First-principles data

reaction Si3H8* → SiH3SiH2* + SiH3* on Si-terminated IrSi(011) (axes b < a < c) precovered with 2.5 CH2CHCH2 per nm², cell cross-section 1.57 nm^2; harmonic transition-state theory on r²SCAN+rVV10//rev-vdW-DF2 (remark: the same calculation in rev-vdW-DF2 missed its lab check on clean surfaces' barriers; it may split as it lands; the layer rearranges into a higher form than its reference, and a lower one may exist; the path may rise further; only an estimate, as no saddle converged; further bonds break past the saddle); log10 of the forward rate constant in s⁻¹ (200 °C): 4.6; log10 of the forward rate constant in s⁻¹ (300 °C): 5.8; log10 of the forward rate constant in s⁻¹ (400 °C): 6.7